Computed values

CuN₃Zr₂ [No. 194] by DFT-r2SCAN -> net spin moment 0.00 Bohr magnetons per atom
GeTaW₂ [No. 129] by DFT-r2SCAN -> net spin moment 0.00 Bohr magnetons per atom
MgNiPd₂ [No. 123] by DFT-r2SCAN -> net spin moment 0.00 Bohr magnetons per atom
Li₂NiO₂ [No. 36] by r2SCAN+U -> net spin moment 0.00 Bohr magnetons per atom
VPdAu [Imm2] by DFT (LDA) -> net spin moment 0.00 Bohr magnetons per atom
Al₃CuO₆ [No. 14] by DFT-r2SCAN -> net spin moment 0.00 Bohr magnetons per atom
Pt₂Te₅Y₂ [No. 166] by r2SCAN+rVV10 -> net spin moment 0.00 Bohr magnetons per atom
CsHg2O2 [P-1] by SCAN -> net spin moment 0.00 Bohr magnetons per atom
As₃Fe₂IrNa₃ [No. 59] by DFT-r2SCAN -> net spin moment 0.00 Bohr magnetons per atom
AlIn₅O₄ [No. 2] by DFT-r2SCAN -> net spin moment 0.00 Bohr magnetons per atom
LaO₅TiY [No. 62] by DFT-r2SCAN -> net spin moment 0.00 Bohr magnetons per atom
Co3GaGe3 [C2] by DFT-r2SCAN -> net spin moment 0.00 Bohr magnetons per atom
AlFeTi [No. 164] by DFT-r2SCAN (remark: the magnetic order is undecided) -> net spin moment 0.00 Bohr magnetons per atom
Er₂Fe₁₅Mn₂ [No. 194] by DFT-r2SCAN (remark: 4f moments left out; the magnetic order is undecided) -> net spin moment 2.36 Bohr magnetons per atom
Bi₉CaLi₂₅ [No. 193] by r2SCAN+rVV10 -> net spin moment 0.00 Bohr magnetons per atom
Ga₃LuO₆ [No. 33] by r2SCAN+rVV10 -> net spin moment 0.00 Bohr magnetons per atom
HfN₃W [No. 62] by DFT-PBEsol -> net spin moment 0.00 Bohr magnetons per atom
CoNi [No. 187] by DFT-PBEsol -> net spin moment 1.16 Bohr magnetons per atom; vs expt.: Co0.5Ni0.5 (alloy, Fm-3m): saturation moment per atom = 1.14 μB
B₂CS₂Si [No. 166] by r2SCAN+rVV10 -> net spin moment 0.00 Bohr magnetons per atom
BeCTa₂ [No. 194] by DFT-r2SCAN -> net spin moment 0.00 Bohr magnetons per atom
Ba₃IrLiO₉Ru [No. 186] by DFT-HSE06 -> net spin moment 0.00 Bohr magnetons per atom
MoSi₄W₁₉ [No. 99] by DFT-r2SCAN -> net spin moment 0.00 Bohr magnetons per atom
Ge₂N₂O [No. 58] by DFT-r2SCAN -> net spin moment 0.00 Bohr magnetons per atom
CuMnSiO4 [Pnma] by r2SCAN+U (remark: the magnetic order is undecided) -> net spin moment 0.57 Bohr magnetons per atom